DFT results

1. BaCa2La3Ge3Sn3 (space group C2): HSE03 theoretical Eg 0.00 eV
2. Ca4PdIn (space group C2/c), (001) surface, 8.4 Å film: rev-vdW-DF2 theoretical Eg 0.00 eV
3. SrAl5Ga (space group P4mm): r2SCAN-L theoretical Eg 0.00 eV
4. ZnCd7S8 (space group Cm): BLYP theoretical Eg 1.39 eV
5. ZrTiNbN3 (space group I4mm), (110) facet, t_film = 8.8 Å: WC theoretical Eg 0.00 eV
6. Ti3RhCo2Ir6 (space group P2/m): r²SCAN theoretical Eg 0.00 eV
7. BeAg2SiTe4 (space group I-4): WC theoretical Eg 0.95 eV
8. IrRhGe4 (space group I4_1/amd): HSE03+SOC theoretical Eg 0.00 eV